Computed values

When cubic TiVMoCu in F-43m, No. 216 is calculated with MACE-MPA-0 (machine-learned potential), the bulk modulus is 156 GPa. When D03-ordered Fe3Al is calculated with PBEsol+DMFT, the highest long-lived on-site d-electron moment in the paramagnetic (PM) phase is 2.294 μB and the largest equal-time local magnetic moment of any d shell is 2.597 μB.